Calculated properties

r2SCAN predicts that La8YMg2 [C2/m] has a states at the Fermi level per eV per atom of its element (La 5d) of 1.10, a states at the Fermi level per eV per atom of its element (La 4f) of 0.11 and a states at the Fermi level per eV per atom of its element (Y 4d) of 0.88.

r2SCAN gives monoclinic PdCuAs₆ [C2/m] a states at the Fermi level per eV per atom of its element (Pd 4d) of 0.43, a states at the Fermi level per eV per atom of its element (Cu 3d) of 0.36, a states at the Fermi level per eV per atom of its element (As 4s) of 0.062 and a states at the Fermi level per eV per atom of its element (As 4p) of 0.39.

r2SCAN gives Fe3Rh2 [P4/mmm] a states at the Fermi level per eV per atom of its element (Fe 3d) of 0.63 and a states at the Fermi level per eV per atom of its element (Rh 4d) of 0.20.

r2SCAN gives orthorhombic TiV₂B [Cmcm] a states at the Fermi level per eV per atom of its element (Ti 3d) of 0.89, a states at the Fermi level per eV per atom of its element (V 3d) of 0.99 and a states at the Fermi level per eV per atom of its element (B 2p) of 0.18.

r2SCAN predicts that SrCoGa2 [Cmcm] has a states at the Fermi level per eV per atom of its element (Sr 4d) of 0.37, a states at the Fermi level per eV per atom of its element (Co 3d) of 0.85, a states at the Fermi level per eV per atom of its element (Ga 4s) of 0.029 and a states at the Fermi level per eV per atom of its element (Ga 4p) of 0.34.

r2SCAN predicts that orthorhombic Sr₂Pt₅Au₅ [Pmmm] has a states at the Fermi level per eV per atom of its element (Sr 4d) of 0.091, a states at the Fermi level per eV per atom of its element (Pt 5d) of 0.57 and a states at the Fermi level per eV per atom of its element (Au 5d) of 0.12.

r2SCAN predicts that NiPd2Sb4 [C2/m] has a states at the Fermi level per eV per atom of its element (Ni 3d) of 0.44, a states at the Fermi level per eV per atom of its element (Pd 4d) of 0.18, a states at the Fermi level per eV per atom of its element (Sb 5s) of 0.058 and a states at the Fermi level per eV per atom of its element (Sb 5p) of 0.41.

r2SCAN predicts that rhombohedral Pd₃PtIn₄ [R3̄m] has a states at the Fermi level per eV per atom of its element (Pd 4d) of 0.20, a states at the Fermi level per eV per atom of its element (Pt 5d) of 0.26, a states at the Fermi level per eV per atom of its element (In 5s) of 0.077 and a states at the Fermi level per eV per atom of its element (In 5p) of 0.28.

r2SCAN gives hexagonal CoV₃S₆ [P6₃22] a states at the Fermi level per eV per atom of its element (Co 3d) of 0.45, a states at the Fermi level per eV per atom of its element (V 3d) of 1.01 and a states at the Fermi level per eV per atom of its element (S 3p) of 0.12.

r2SCAN predicts that FeNiZn2 [P4/mmm] has a states at the Fermi level per eV per atom of its element (Fe 3d) of 0.65, a states at the Fermi level per eV per atom of its element (Ni 3d) of 0.46 and a states at the Fermi level per eV per atom of its element (Zn 3d) of 0.012.

r2SCAN gives Y4Cu3Ag [Pmmm] a states at the Fermi level per eV per atom of its element (Y 4d) of 0.72, a states at the Fermi level per eV per atom of its element (Cu 3d) of 0.091 and a states at the Fermi level per eV per atom of its element (Ag 4d) of 0.053.

r2SCAN gives orthorhombic La₇Co₂In₂ [Cmmm] a states at the Fermi level per eV per atom of its element (La 5d) of 1.01, a states at the Fermi level per eV per atom of its element (La 4f) of 0.11, a states at the Fermi level per eV per atom of its element (Co 3d) of 0.41, a states at the Fermi level per eV per atom of its element (In 5s) of 0.034 and a states at the Fermi level per eV per atom of its element (In 5p) of 0.57.

r²SCAN+rVV10 gives Fr6At2Br3 [C2/m] a states at the Fermi level per eV per atom of its element (At 6p) of 0.032 and a states at the Fermi level per eV per atom of its element (Br 4p) of 0.018.

r2SCAN predicts that La3Cu2 [P4/mbm] has a states at the Fermi level per eV per atom of its element (La 5d) of 1.34, a states at the Fermi level per eV per atom of its element (La 4f) of 0.13 and a states at the Fermi level per eV per atom of its element (Cu 3d) of 0.094.

r2SCAN gives orthorhombic Mo₃MnB₃ [Cmcm] a states at the Fermi level per eV per atom of its element (Mo 4d) of 0.59, a states at the Fermi level per eV per atom of its element (Mn 3d) of 0.75 and a states at the Fermi level per eV per atom of its element (B 2p) of 0.078.

r2SCAN predicts that tetragonal Ni₆GaSb [P4/mmm] has a states at the Fermi level per eV per atom of its element (Ni 3d) of 0.77, a states at the Fermi level per eV per atom of its element (Ga 4s) of 0.003, a states at the Fermi level per eV per atom of its element (Ga 4p) of 0.054, a states at the Fermi level per eV per atom of its element (Sb 5s) of 0.002 and a states at the Fermi level per eV per atom of its element (Sb 5p) of 0.11.